compound & symmetry & functional & result \\
\hline
K2Cu3CoF12 & P-1 & HSE06 & largest absolute integrated magnetization in any Co atomic sphere 3.11 μ_B; largest absolute integrated magnetization in any Cu atomic sphere 1.25 μ_B; largest absolute integrated magnetization in any F atomic sphere 0.17 μ_B \\
AgCuBrCl2 & P-1 & HSE06 & largest absolute integrated magnetization in any Cu atomic sphere 0.62 μ_B; largest absolute integrated magnetization in any Cl atomic sphere 0.15 μ_B \\